Simulation summary

Crystal	Case	Functional	Remark	ΔE_seg from a substitutional site in bulk NiSi2 (negative = attractive) [eV]
P at a Ni site of the [001] Σ5 (310) symmetric tilt grain boundary in C1 (CaF2-type) NiSi2	replacing nickel 3.0 Å from the grain-boundary plane, one solute atom for every 0.92 nm²	DFT-r2SCAN	not checked against measurements	-0.11